Computed values

| Formula | Space group | Case | Method | Remark | Result |
|---|---|---|---|---|---|
| SnGe₃Si₉C | Cm | - | HSE06 | - | formation energy 0.17 eV per atom |
| Hf₂SnSe₆ | P3̄1m | 2D sheet, 3-layer | LDA | doubtful: the gap is so narrow that the bands may be crossed or inverted | computed band gap 0.02 eV |